{"compound": "nitrogen substituting for oxygen together with added hydrogen near the amorphous SiO2/amorphous InGaZnO4 interface", "system": "6.3 Å into the a-InGaZnO4 from interface 2", "method": "r2SCAN", "remark": "one site in one model; not checked against measurements", "binding energy (positive if bound) relative to interstitial H 6.0 Å into the amorphous InGaZnO4 (Fermi level at the CBM of amorphous InGaZnO4) [eV]": 0.95}